Calculated properties

formula & symmetry & system & functional & remark & result \\
\hline
GeSi2N4 & #6 & ε_biax = -0.75% in the (010) plane & GFN1-xTB (tight binding) & - & hole mass (harmonic mean over directions) 1.931 m_e; energy relative to the unstrained cell 1.512 meV/atom; mean in-plane stress, positive in tension -2.756 GPa \\
ordered Ge0.25Si0.75O2 & #12 & ε_biax = +1% in the (100) plane & DFT (PBEsol) & - & hole mass (harmonic mean over directions) 1.245 m_e; energy relative to the unstrained cell 2.551 meV/atom; mean in-plane stress, positive in tension 5.299 GPa \\
Zn2SnS3 & #156 & - & DFT-LDA & doubtful: the gap is so narrow that the bands may be inverted & hole mass (harmonic mean over directions) 0.474 m_e \\
Ga7P2As5 & #160 & - & DFT (PBEsol) & - & hole mass (harmonic mean over directions) 0.111 m_e \\
ordered WSe1.5Te0.5 & #156 & ε_biax = +1% in the (0001) plane & r2SCAN meta-GGA & - & hole mass (harmonic mean over directions) 0.897 m_e \\
AgRbSe & #139 & - & DFT (PBE) & - & hole mass (harmonic mean over directions) 1.097 m_e \\
Al2InSb3 & #156 & - & DFT (PBE) & - & hole mass (harmonic mean over directions) 0.088 m_e \\
BaSnTi2O6 & Amm2 & - & DFT (PBE) & - & hole mass (harmonic mean over directions) 1.014 m_e \\